PET-OMat-S (machine-learned potential) gives IrCo6Ni5 intermetallic (space group Cmmm, No. 65) a VRH shear modulus G of 96.95 GPa, an E_VRH of 247.5 GPa, a Hill-averaged Poisson ratio of 0.276, a vL (polycrystal) of 5.502 km/s, a polycrystalline transverse sound velocity of 3.059 km/s and a Debye temperature ΘD from the average sound velocity of 453.2 K.

rVV10 predicts that C6H4ClN3 (space group P-1, No. 2) has a calculated Eg of 2.68 eV.

DFT-PBEsol gives GaSiP (space group R3m, No. 160) a directionally averaged hole effective mass (harmonic mean) of 0.257 m_e, a VRH shear modulus G of 55.31 GPa, an E_VRH of 136.8 GPa, a stiffness matrix element C11 of 165.9 GPa and a stiffness matrix element C12 of 52.67 GPa.

DFT-r2SCAN gives chromium tungsten silicide (Cr6WSi) (space group Pm-3, No. 200) a mean density of states in a window of roughly ±0.2 eV centred on EF of 0.886 states/eV per atom, a VRH shear modulus G of 113.3 GPa, an E_VRH of 297.5 GPa, a stiffness matrix element C11 of 479.3 GPa, a stiffness matrix element C12 of 157.2 GPa and a stiffness matrix element C44 of 89.26 GPa.

PET-OMat-S (machine-learned potential) predicts that calcium iron nickel phosphide (Ca2FeNi3P4) (space group P-4m2, No. 115) (remark: not the ground state; without LO-TO splitting) has a highest-frequency Γ mode without LO–TO splitting of 347 cm⁻¹.

DFT-PBEsol predicts that Nb2CoIrPt8 (space group P-4m2) has a V/N of 15.9 Å^3/atom.

DFT-HSE06 predicts that NbWAl10 (space group P312) has a formation energy from the elements of -0.23 eV atom⁻¹.

DFT-r2SCAN gives In5NSb4 (space group R3m) a mean density of states in a window of roughly ±0.2 eV centred on EF of 0.144 states/eV per atom.

DFT-PBEsol gives WAu3 intermetallic (space group Pmmn, No. 59) a mean density of states in a window of roughly ±0.2 eV centred on EF of 1.081 states/eV per atom.

MACE-MPA-0 (machine-learned potential) predicts that In6GaAs7 (space group R3) has a bulk elastic modulus of 53 GPa.

DFT-PBEsol gives Ni2CuSn intermetallic (space group P4/mmm, No. 123) (cell parameters taken from Pd2CuSn) a net spin moment of 0.00 μB/atom.

DFT-r2SCAN predicts that Ru2GeSi (space group P21, No. 4) (-1.2% biaxial strain parallel to (010)) has a V/N of 13.6 Å^3/atom.